When a neutral Cu antisite on the As site (Cu_As) in AsCsCu (space group C2/m) (36-atom cell, from the pure elements) is calculated with PET-MAD-S 1.6 (machine-learned potential), the formation energy is 1.94 eV.

When a neutral interstitial Li atom (Liᵢ) in GeRb₂Zn (space group Cmcm) (32-atom cell, from the pure elements) is calculated with N12 (remark: doubtful: it includes the strain energy of another functional's geometry), the formation energy is 1.08 eV.

When a neutral B self-interstitial (Bᵢ) in BBaPRu₂ (space group I4mm) (25-atom cell, from the pure elements) is calculated with DFT-r2SCAN, the formation energy is 1.99 eV.

When a neutral Al antisite on the Ca site (Al_Ca) (18-fold site) in Al₃Ca₂Si₄ (space group P2₁) (36-atom cell, from the pure elements) is calculated with DFT-PBEsol, the formation energy is 1.92 eV.

When a neutral Mn antisite on the Ti site (Mn_Ti) in Ba₃MnO₉Ti₂ (space group P3̄m1) (45-atom cell, from the pure elements) is calculated with vdW-DF-C09 (remark: doubtful: it includes the strain energy of another functional's geometry), the formation energy is 5.15 eV.

When a neutral Ti vacancy defect (Vac_Ti) in MnO₄Ti₂ (space group I4₁/amd) (28-atom cell, from the pure elements) is calculated with DFT-r2SCAN (remark: doubtful: it includes the strain energy of another functional's geometry), the formation energy is 1.22 eV.

When a neutral Rb interstitial in Rb2CdPb (space group Cmcm) (32-atom cell, from the pure elements) is calculated with DFT-r2SCAN (remark: doubtful), the formation energy is 0.96 eV.

When a neutral Ru vacancy in Ta2RuNiSi2 (space group R3m) (24-atom cell, from the pure elements) is calculated with SCAN+rVV10 (remark: doubtful: it includes the strain energy of another functional's geometry), the formation energy is 3.47 eV.

We ran PET-OMat-S (machine-learned potential) on a neutral Sc antisite on the Zn site (Sc_Zn) in ScZn₂Zr (space group P4/mmm) (32-atom cell, from the pure elements) and found that its formation energy is 1.55 eV.

When a neutral Ba vacancy (next to 9 Ba, 1 In and 3 Mg) in Ba6Mg2In (space group Fmmm) (27-atom cell, from the pure elements) is calculated with BEEF-vdW (remark: doubtful: it includes the strain energy of another functional's geometry), the formation energy is 1.47 eV.

When a neutral Pd vacancy in Mg5PdZn2 (space group Fmmm) (32-atom cell, from the pure elements) is calculated with r2SCAN+SOC (remark: doubtful: it includes the strain energy of another functional's geometry), the formation energy is 2.03 eV.

When a neutral Zr vacancy defect (Vac_Zr) in O₆PbSc₂Zr (space group Pmn2₁) (40-atom cell, from the pure elements) is calculated with BEEF-vdW (remark: doubtful: it includes the strain energy of another functional's geometry), the formation energy is 10.84 eV.

When a neutral Hf vacancy defect (Vac_Hf) (6-fold site) in Hf₃N₂Sn (space group P6₃/mmc) (36-atom cell, from the pure elements) is calculated with MACE-MPA-0 (machine-learned potential), the formation energy is 2.77 eV.

We ran rVV10 on a neutral Ge vacancy defect (Vac_Ge) (site 3 of 3) in Ge₃SnTe₄ (space group Pm) (32-atom cell, from the pure elements) and found that its formation energy is 0.82 eV.

We ran HSE06+D3(BJ) on a neutral Te antisite on the Se site (Te_Se) (site 6 of 6) in Hf₂Se₃Te (space group P3m1) (36-atom cell, from the pure elements) (remark: doubtful: it includes the strain energy of another functional's geometry) and found that its formation energy is 0.81 eV.

When a neutral W-on-V antisite in V6WGe (space group Pm-3) (32-atom cell, from the pure elements) is calculated with DFT-r2SCAN, the formation energy is 0.34 eV.

We ran vdW-DF-C09 on a neutral Pt vacancy defect (Vac_Pt) in MgPtSn (space group F4̄3m) (24-atom cell, from the pure elements) (remark: doubtful: it includes the strain energy of another functional's geometry) and found that its formation energy is 1.98 eV.

We ran r2SCAN+SOC on a neutral Zr antisite on the Hf site (Zr_Hf) in C₆Hf₂W₃Zr (space group C2/m) (24-atom cell, from the pure elements) (remark: doubtful: it includes the strain energy of another functional's geometry) and found that its formation energy is 0.10 eV.

We ran DFT (LDA) on a neutral Sb-on-As antisite (next to 1 Al and 3 Ga) in Ga2Al2AsSb3 (space group Pm) (32-atom cell, from the pure elements) (remark: doubtful: it includes the strain energy of another functional's geometry) and found that its formation energy is 0.26 eV.

We ran r2SCAN+rVV10 on a neutral interstitial H atom (Hᵢ) in CoNi₂Rb₂S₄ (space group Fmmm) (36-atom cell, from the pure elements) (remark: doubtful: it includes the strain energy of another functional's geometry) and found that its formation energy is 0.27 eV.

We ran BEEF-vdW on a neutral In vacancy defect (Vac_In) (site 1 of 2) in In₃N₆Sc₂Y (space group P4/mmm) (48-atom cell, from the pure elements) (remark: doubtful: it includes the strain energy of another functional's geometry) and found that its formation energy is 3.92 eV.

We ran PET-OMat-S+D3(BJ) (machine-learned potential) on a neutral Pt antisite on the S site (Pt_S) (site 2 of 4) in Pt₂S₈SnZr (space group P3̄m1) (36-atom cell, from the pure elements) and found that its formation energy is 1.23 eV.

When a neutral Tl vacancy defect (Vac_Tl) in BiCsLiTl (space group R3m) (32-atom cell, from the pure elements) is calculated with r2SCAN+SOC (remark: doubtful: it includes the strain energy of another functional's geometry), the formation energy is 0.52 eV.

We ran DFT-PBEsol on a neutral As vacancy defect (Vac_As) in AsRhZr (space group F4̄3m) (24-atom cell, from the pure elements) and found that its formation energy is 4.78 eV.

We ran MACE-MPA-0 (machine-learned potential) on a neutral Nb antisite on the Ta site (Nb_Ta) (site 4 of 4) in Nb₅Ta₈ (space group P1̄) (26-atom cell, Ta-rich) and found that its formation energy is 0.02 eV.

We ran SCAN+rVV10 on a neutral Hf-on-Zr antisite in HfZrGe2As2 (space group P4mm) (24-atom cell, from the pure elements) (remark: doubtful: it includes the strain energy of another functional's geometry) and found that its formation energy is 0.39 eV.

When a neutral Pb antisite on the S site (Pb_S) (next to 6 Pb) in PbS₂Sn (space group R3̄m) (32-atom cell, from the pure elements) is calculated with r2SCAN+rVV10, the formation energy is 3.35 eV.

We ran DFT-HSE06 on a neutral Ba vacancy defect (Vac_Ba) (12-fold site) in Ba₃O₇Ru₂ (space group I4/mmm) (24-atom cell, from the pure elements) (remark: doubtful: it includes the strain energy of another functional's geometry) and found that its formation energy is 6.49 eV.

When a neutral Hf vacancy defect (Vac_Hf) (site 3 of 3) in Hf₃Se₅Sn₂Te₅ (space group P1) (30-atom cell, from the pure elements) is calculated with rVV10 (remark: doubtful: the cell, or its vacuum, may be too small for this result), the formation energy is 3.84 eV.

We ran SevenNet-l3i5 (machine-learned potential) on a neutral O vacancy defect (Vac_O) (site 1 of 3) in Ba₅LiNb₄O₁₅ (space group R3̄m) (25-atom cell, from the pure elements) and found that its formation energy is 5.90 eV.

We ran r2SCAN+SOC on a neutral Si vacancy defect (Vac_Si) in AlSiSrZn₂ (space group I4mm) (25-atom cell, from the pure elements) and found that its formation energy is 1.89 eV.

When a neutral C vacancy defect (Vac_C) (next to 6 Nb) in Al₂C₂CrNb₃ (space group P3m1) (32-atom cell, from the pure elements) is calculated with DFT-PBEsol, the formation energy is 2.36 eV.